Relaxed structures from a DFT study of the ligand transfer F* + AlCl(CH3)2 → CH3* + AlFCl(CH3), which hands CH3 to a top Sc atom (originally bonded to 5 F) on ScF3(100) at its fivefold site

They can include metastable forms and reference structures, such as a clean host or a free molecule. Learned potentials proposed many of the starting structures, and made any amorphous part.

A slab (AlC2ClF90H6Sc30), relaxed in r2SCAN+rVV10 with the first 35 atoms held:
130
Lattice="12.7155 0 0 0 12.7155 0 0 0 27.5" pbc="T T F"
F 8.837 1.39 6.002
F 1.21 3.934 6.002
F 6.298 6.477 6
F 11.379 9.02 6.001
F 3.749 11.561 6.002
Sc 8.912 1.263 7.825
Sc 1.282 3.806 7.824
Sc 6.368 6.349 7.822
Sc 11.455 8.892 7.823
Sc 3.825 11.435 7.824
F 10.866 0.598 7.906
F 0.639 1.844 7.917
F 3.237 3.141 7.907
F 5.725 4.387 7.915
F 8.323 5.684 7.906
F 10.812 6.931 7.918
F 0.694 8.227 7.902
F 3.183 9.474 7.919
F 5.78 10.771 7.904
F 8.268 12.017 7.918
F 4.487 0.663 8.087
F 6.963 1.904 8.101
F 9.573 3.205 8.089
F 12.049 4.447 8.099
F 1.943 5.748 8.091
F 4.419 6.989 8.096
F 7.029 8.292 8.088
F 9.506 9.533 8.1
F 12.117 10.835 8.087
F 1.877 12.076 8.102
Sc 0.005 0.001 8.293
Sc 5.091 2.544 8.293
Sc 10.177 5.087 8.293
Sc 2.548 7.63 8.292
Sc 7.634 10.173 8.293
F 8.943 1.218 10.005
F 1.345 3.688 9.961
F 6.424 6.231 10.019
F 11.53 8.829 9.968
F 3.864 11.296 9.971
F 12.681 0.118 10.212
F 5.072 2.733 10.197
F 10.05 5.166 10.203
F 2.475 7.786 10.207
F 7.547 10.272 10.206
F 4.456 0.642 11.867
Sc 1.269 3.817 11.91
F 12.07 4.42 11.925
Sc 11.454 8.903 11.924
Sc 3.826 11.438 11.922
Sc 8.91 1.261 11.979
F 1.888 5.736 11.99
Sc 6.362 6.349 12.002
F 4.436 6.975 11.993
F 7.002 8.266 12.034
F 9.539 9.539 12.011
F 12.086 10.819 12.048
F 1.911 12.071 12.045
F 10.825 0.652 12.147
F 6.983 1.9 12.115
F 3.179 3.199 12.124
F 9.526 3.184 12.146
F 10.822 7.001 12.065
F 8.27 12.07 12.115
F 0.667 1.912 12.21
Sc 5.076 2.533 12.212
F 0.64 8.283 12.2
F 3.196 9.546 12.242
F 5.721 10.81 12.2
Sc 0.009 0.004 12.28
F 5.733 4.428 12.276
Sc 10.185 5.093 12.251
F 8.271 5.718 12.262
Sc 2.55 7.628 12.27
Sc 7.636 10.164 12.276
F 8.899 1.174 14.037
F 1.244 3.95 13.988
F 6.25 6.517 14.04
F 11.362 8.948 14.001
F 3.82 11.681 13.992
F 4.833 2.251 14.163
F 10.519 5.176 14.17
F 2.586 7.507 14.222
F 7.697 10.131 14.234
F 0.006 12.635 14.241
F 9.594 3.175 15.812
F 5.652 4.402 15.77
F 8.296 5.715 15.771
F 6.946 1.915 15.922
Sc 1.252 3.84 15.905
Sc 11.457 8.913 15.921
Sc 3.819 11.463 15.899
Sc 8.888 1.304 15.986
Sc 6.39 6.309 16.013
F 0.646 1.96 16.093
Sc 5.043 2.532 16.14
F 0.613 8.269 16.099
F 3.204 9.594 16.08
F 5.68 10.831 16.132
F 1.964 12.084 16.225
F 8.245 12.147 16.223
F 10.754 0.66 16.252
F 3.116 3.155 16.271
F 12.154 4.458 16.326
Sc 10.178 5.104 16.251
F 1.932 5.66 16.28
F 4.505 6.955 16.258
F 10.84 7.062 16.3
F 7.019 8.197 16.253
F 9.605 9.548 16.275
F 12.093 10.76 16.292
Sc 12.709 0.014 16.385
F 4.443 0.599 16.422
Sc 2.578 7.628 16.36
Sc 7.634 10.162 16.385
H 8.692 2.838 17.749
F 5.369 2.821 18.109
F 9.912 4.873 18.059
F 0.065 0.129 18.211
H 7.784 1.302 18.234
F 2.493 7.763 18.185
F 7.553 10.258 18.212
C 8.206 2.268 18.545
Cl 6.708 5.553 18.467
Al 6.691 3.386 19.184
H 8.965 2.078 19.305
C 6.095 3.425 21.02
H 5.154 3.97 21.123
H 5.941 2.419 21.42
H 6.824 3.919 21.667

A slab (AlC2ClF90H6Sc30), relaxed in r2SCAN+rVV10 with the first 35 atoms held:
130
Lattice="12.7155 0 0 0 12.7155 0 0 0 27.5" pbc="T T F"
F 8.837 1.39 6.002
F 1.21 3.934 6.002
F 6.298 6.477 6
F 11.379 9.02 6.001
F 3.749 11.561 6.002
Sc 8.912 1.263 7.825
Sc 1.282 3.806 7.824
Sc 6.368 6.349 7.822
Sc 11.455 8.892 7.823
Sc 3.825 11.435 7.824
F 10.866 0.598 7.906
F 0.639 1.844 7.917
F 3.237 3.141 7.907
F 5.725 4.387 7.915
F 8.323 5.684 7.906
F 10.812 6.931 7.918
F 0.694 8.227 7.902
F 3.183 9.474 7.919
F 5.78 10.771 7.904
F 8.268 12.017 7.918
F 4.487 0.663 8.087
F 6.963 1.904 8.101
F 9.573 3.205 8.089
F 12.049 4.447 8.099
F 1.943 5.748 8.091
F 4.419 6.989 8.096
F 7.029 8.292 8.088
F 9.506 9.533 8.1
F 12.117 10.835 8.087
F 1.877 12.076 8.102
Sc 0.005 0.001 8.293
Sc 5.091 2.544 8.293
Sc 10.177 5.087 8.293
Sc 2.548 7.63 8.292
Sc 7.634 10.173 8.293
F 8.979 1.135 10.01
F 1.359 3.732 9.967
F 6.409 6.214 9.968
F 11.475 8.844 10.017
F 3.882 11.324 9.961
F 12.586 0.095 10.203
F 5.009 2.694 10.208
F 10.095 5.187 10.207
F 2.516 7.754 10.209
F 7.625 10.35 10.2
Sc 1.282 3.816 11.921
Sc 6.367 6.347 11.92
F 6.962 8.28 11.891
Sc 3.808 11.443 11.911
F 1.883 12.015 11.923
F 4.392 0.659 12.004
Sc 8.903 1.26 11.981
F 6.967 1.85 11.966
F 9.508 3.184 12.025
F 12.07 4.413 12.009
F 1.881 5.741 12.025
F 4.443 6.949 12.037
Sc 11.451 8.89 12.004
F 0.683 1.903 12.075
F 10.846 6.968 12.14
F 0.666 8.314 12.142
F 9.506 9.493 12.137
F 12.03 10.831 12.131
F 5.732 10.869 12.093
F 3.196 3.225 12.213
F 5.772 4.442 12.229
F 8.273 5.751 12.191
F 3.245 9.527 12.213
Sc 7.615 10.163 12.215
Sc 0.01 0.005 12.25
F 10.82 0.671 12.282
Sc 5.094 2.536 12.266
Sc 10.178 5.075 12.275
Sc 2.55 7.63 12.276
F 8.309 12.049 12.274
F 8.744 1.443 14.03
F 1.196 3.886 13.993
F 6.353 6.562 13.989
F 11.466 8.841 14.048
F 3.796 11.565 13.995
F 0.366 0.062 14.167
F 5.175 2.412 14.222
F 10.215 4.994 14.232
F 2.554 7.524 14.233
F 7.309 9.945 14.168
F 10.855 0.675 15.709
F 9.457 9.514 15.824
F 8.221 12.032 15.844
Sc 1.288 3.825 15.912
Sc 6.352 6.358 15.898
F 12.091 10.831 15.859
Sc 3.802 11.451 15.913
Sc 8.941 1.241 15.966
Sc 11.413 8.947 16.032
F 3.174 3.201 16.078
F 5.773 4.477 16.093
F 8.222 5.749 16.143
F 3.223 9.565 16.066
Sc 7.591 10.137 16.144
Sc 0.02 0.008 16.245
F 0.715 1.958 16.247
F 4.491 6.952 16.217
F 10.803 7.039 16.185
F 0.588 8.303 16.223
F 4.455 0.574 16.258
F 7.058 1.827 16.317
F 9.544 3.105 16.272
F 12.14 4.426 16.258
F 1.901 5.67 16.31
F 5.672 10.813 16.339
Sc 5.118 2.529 16.355
Sc 10.182 5.087 16.381
Sc 2.523 7.637 16.379
F 6.946 8.223 16.386
F 1.98 12.041 16.372
H 10.019 0.019 17.6
F 12.358 12.7 18.048
F 8.007 10.276 18.116
H 8.302 0.357 18.197
F 5.027 2.639 18.183
F 10.108 5.112 18.21
F 2.631 7.77 18.201
C 9.339 0.098 18.45
Cl 10.99 9.615 18.505
H 9.745 0.847 19.129
Al 9.278 10.965 19.179
C 8.936 10.554 21.034
H 8.775 9.485 21.189
H 8.056 11.08 21.413
H 9.779 10.845 21.667
